First-principles data

## amorphous InGaZnO4 of low density (4.75 g/cm³), O atom (bonded to 2 In, 1 Ga and 1 Zn at 1.88 to 2.31 Å), defect-free, quenched sample 2
r2SCAN with semicore states results
remark: such values missed their lab check; a learned potential made the glass
electric quadrupole coupling constant C_Q of the O-17 nucleus: -2.41 MHz